Calculated properties

r2SCAN on r2SCAN+rVV10 geometries gives a surface Mo atom (bonded to O and 10 Mo, and to F of the adsorbate; 1.1 Å below the adsorbate-free surface's top heavy atom; one of 4 alike) beside reacted SF6 (split into F3S (on O) and 3 × F (on Mo)) on O(2×1)/Mo(110) with threefold-hollow adsorption at θ_O = 0.5 (surface concentration Γ = 0.89 nm⁻²) (remark: other products may be lower) a net Bader charge of the molybdenum atom in the ground state of 0.66 e, a Bader atomic charge q(Mo) in the core-hole final state, hole charge counted of 0.21 e and a spread of initial-state Mo 3d5/2 binding-energy shifts over like sites (maximum minus minimum) of 0.27 eV.